Simulation summary

* MoSi2-type Ti2Pd [I4/mmm]: r2SCAN meta-GGA net magnetic moment 0.00 μB/atom